Simulation summary

Calculations on the bond scission of adsorbed CH3N(C)CH2 that gives CH3N(C)CH* and H* on tungsten (110) with harmonic transition-state theory on optB88-vdW//rev-vdW-DF2 (remark: the same calculation in rev-vdW-DF2 missed its lab check on barriers) yield a log10 of the forward rate coefficient in s⁻¹ at 200 °C of 8.3, a log10 of the forward rate coefficient in s⁻¹ at 300 °C of 9.1, a log10 of the forward rate coefficient in s⁻¹ at 400 °C of 9.8 and a log10(k_rev/s⁻¹) at 300 °C, per site at unit coverages of 4.9.

Calculations on N-for-S substitution in a freestanding 1T-phase HfS2 monolayer with dielectric-dependent range-separated hybrid r²SCAN (remark: depends on the cell's size; such values missed their lab check) yield a transition level ε(+/0) measured from the VBM of 0.36 eV, a transition level ε(+/0) measured down from the CBM of 2.70 eV and a (+1/0) transition level referenced to vacuum of -7.14 eV.

Calculations on the OBO adsorbate on Mo(110) with rev-vdW-DF2 yield a net atoms-in-molecules (AIM) charge of the adsorbate of -1.24 e, an adsorption-induced work function shift Δφ for a surface area of 1.12 nm² per adsorbate of 0.13 eV and a highest adsorbate normal-mode frequency (harmonic approximation) of 1428 cm^-1.

Calculations on the electron-induced dipolar dissociation of gaseous Ta(NH2)3 into Ta(NH2)2⁺ and NH2⁻ with ωB97M-V//ωB97X-D3(BJ) (remark: not checked against measurements; a ground state's spin is unsure) yield a thermodynamic energy threshold E_thr at 0 K of 10.09 eV.

Calculations on the band of the Si-H stretch of SiH bonded to three Si (2 modes per cell) at the reacting site before the step Si2H6(g) → SiH3* + SiH3* (at two bonded surface atoms (bare Ge and bare Ge)) on otherwise hydrogen-covered silicon (110) face (1.3 nm² cell) with PBEsol (remark: not checked against measurements) yield a per-cell infrared absorption intensity for light polarized normal to the surface of 17 km/mol.

Calculations on substitutional Zr on the Al site in Al3Ti (space group I4/mmm) (the lowest of the inequivalent sites) with RPBE on r²SCAN geometries (remark: not checked against measurements) yield a Zr impurity formation energy, referenced to bulk Zr and bulk Al of 0.46 eV.

Calculations on the appearance of F⁺ from gaseous TiH2F under electron impact (co-products: TiH2 + 2 e⁻) with PBE0-D3(BJ)//ωB97X-D3(BJ) (remark: not checked against measurements) yield a thermodynamic energy threshold E_thr at 0 K of 23.59 eV.

With RPBE on r²SCAN geometries, we obtain for an Al substitutional in Zr (space group P63/mmc) (remark: not checked against measurements) a solution energy of Al relative to bulk Al of -0.79 eV.

With r2SCAN, we obtain for substitutional W on the Ga site in CuAu-I Ga0.5Al0.5As (an ordered alloy) (remark: this charge state isn't settled) a nearest-neighbour W–As distance, charge state 0 of 2.45 Å, a distance of the W atom from the lattice site, charge 0 of 0.01 Å, a nearest-neighbour W–As distance, charge state -1 of 2.44 Å and a distance of the W atom from the lattice site, charge -1 of 0.01 Å.

Calculations on polar orthorhombic (Pca21) ZrO2 with Ca on 3.12% of the cation sites and compensating vacancies on 1.56% of the O sites (stress-free, one quasi-random Zr31CaO63 cell) with r²SCAN+rVV10 (remark: not checked against measurements) yield a theoretical E_gap (counting any defect levels) of 3.89 eV.

Calculations on SiCl3N(CH3)2 adsorbed on Si-terminated hexagonal MoSi2(10-11) with RPBE//rev-vdW-DF2 (remark: the same calculation in rev-vdW-DF2 missed its lab check) yield an E_ads (negative if bound) of 0.32 eV and a ΔE_f (references: CH4(g), NH3(g), SiH4(g), HCl(g), H2(g)) of 0.13 eV.

With ωB97M-V//r²SCAN+rVV10, we obtain for the reaction O-H* + Si(nPr)Cl3 → O-Si(nPr)Cl2* + HCl (first ligand exchange) on hydroxylated monoclinic HfO2(-111), with 2.3 terminal OH and 2.3 bridging OH per nm² (1.31 nm² cell) (remark: r2SCAN+rVV10 missed its lab check on barriers; a lower path may exist) an E_a (relative to the path's starting point) of 0.51 eV, a ΔE_TS with reactants at infinite separation as reference of -0.05 eV, a reverse barrier relative to an intermediate state of 1.90 eV and an overall kinetic barrier for reaction and desorption (largest cumulative climb between any state and a later one) of 0.82 eV.

With HSE06+rVV10 on r²SCAN+rVV10 geometries, we obtain for single Ti atom on freestanding pristine monolayer MoSe2 in the 1H phase (remark: not checked against measurements; a trap on the path costs more to leave; assumes that the spin changes freely) a through-plane migration barrier across the sheet from the landing site of 0.86 eV.

With scalar-relativistic PBE0, we obtain for an isolated pair of neutral Fe and As atoms (lowest electronic state found, relative to the separate atoms) (remark: not checked against measurements) an E_int at R = 0.25 Å of 8968.1 eV, an E_int at R = 0.3 Å of 5850.9 eV, an E_int at R = 0.35 Å of 4009.4 eV, an E_int at R = 0.4 Å of 2703.4 eV, an E_int at R = 0.45 Å of 1876.2 eV and an E_int at R = 0.5 Å of 1345.4 eV.

With r2SCAN, we obtain for substitutional As on the N site in GaN (charge 0) a Ga Bader charge (mean of 4 atoms, 2.3 Å from defect centre) of 1.42 e, a Bader partial charge q on one gallium atom lying 3.2 Å from the defect center of 1.63 e, a N Bader charge (mean of 10 atoms, 3.3 Å from defect centre) of -1.61 e, a Bader partial charge q on one gallium atom lying 3.7 Å from the defect center of 1.62 e and a Bader partial charge q on one nitrogen atom lying 5.2 Å from the defect center of -1.63 e.

With r2SCAN, we obtain for an In atom (neighbours O at 2.12, 2.16, 2.17 and 2.26 Å; nearest metal In at 3.16 Å; 1.87 Å from the defect) with the most spin in its sphere at an O vacancy (charge +1; the missing O was bonded to 2 In and 1 Ga; nearest metals In at 1.9 Å, Ga at 2.2 Å, In at 2.2 Å, Zn at 3.8 Å and In at 3.9 Å) in amorphous oxide with a metal composition of In:Ga:Zn = 2:1:1 (remark: a learned potential made the glass; this form is never the stable one in HSE06) a N_s↑ − N_s↓ in the atom's PAW sphere of 0.117 electrons, a p contribution to the atom's net spin in its projector augmented-wave (PAW) sphere of 0.100 electrons and a l = 2 spin population in the atom's PAW augmentation sphere of 0.000 electrons.

Calculations on layered hexagonal (held flat) ZnO with Mg on 33.3% of the cation sites (clamped to the wurtzite phase's (0001) plane at -3% biaxial strain, one quasi-random Zn32Mg16O48 cell) with PBEsol (remark: not checked against measurements) yield a total energy relative to the wurtzite-structure film of 328.1 meV per formula unit.

Calculations on the gas-phase dissociative ionization e⁻ + InCl3(OMe2) → InCl2(OMe2) + Cl⁺ + 2 e⁻ with ωB97M-V//ωB97X-D3(BJ) (remark: not checked against measurements) yield a thermodynamic energy threshold E_thr at 0 K of 16.98 eV.

Calculations on N(CH3)2 on the silicon-terminated PtSi(011) surface, Miller index referred to axes b < a < c with RPBE//rev-vdW-DF2 (remark: the same calculation in rev-vdW-DF2 missed its lab check) yield a formation energy (gas-phase references: CH4, NH3, H2) of 1.41 eV.

With r²SCAN-D4/SMD//B3LYP-D4, we obtain for hydrolysis of the Si–N bond in the silicon nitride cluster model Si(NH2)2(OH)-NHSiH3 by water in aqueous solution (3 further explicit waters, in pure water, associative path) (remark: this method missed its lab check) a ΔG(separated reactants → reactant complex) at 25 °C of 13.6 kJ/mol, a Gibbs energy of activation Δ‡G for TS1 measured from the isolated reactants (formation of the Si-O bond, 25 °C) of 52.8 kJ/mol, a ΔG of the first intermediate (adduct) vs. separated reactants at 25 °C of 47.5 kJ/mol, a ΔG(IM2) relative to isolated reactants (adduct, T = 25 °C) of -11.4 kJ/mol, a Gibbs free energy of TS3 (H transfer) relative to the separated reactants at 25 °C of 11.1 kJ/mol and a Gibbs free energy of the third intermediate (adduct) relative to the separated reactants at 25 °C of 13.0 kJ/mol.

With ωB97M-V//ωB97X-D3(BJ), we obtain for fragmentation of a free PdCl molecule into the Pd⁻ anion and atomic chlorine upon electron capture (remark: not checked against measurements) a thermodynamic energy threshold E_thr at 0 K of 2.60 eV.

With optB88-vdW on rev-vdW-DF2 geometries, we obtain for an ordered monolayer of the thiol C6HF5S (R-SH → RS* + ½ H2, R = pentafluorophenyl) on (111) face of bare copper (3.04 molecules per nm², 1 per cell) (remark: this kind of calculation missed its lab check; without the metal adatoms that real thiolates bind; such changes were mostly too negative; noisy by about 0.05 eV) a coating-induced work function change of 0.30 eV.

Calculations on gaseous GaMe2(OAc) (name: (acetato)dimethylgallium) with ωB97M-V//ωB97X-D3(BJ) yield a ΔE for cation relaxation from the neutral equilibrium structure of -0.91 eV.

With HSE06, we obtain for interstitial W in LiNbO3-type TaLiO3 (remark: a lower state may be missing; spin-orbit coupling matters here, and is left out; less sure for a partly filled d or f shell; the host's gap is unsure; this method missed its lab check) a transition level ε(+/0) measured from the VBM of 4.71 eV and a transition level ε(+/0) measured down from the CBM of 0.78 eV.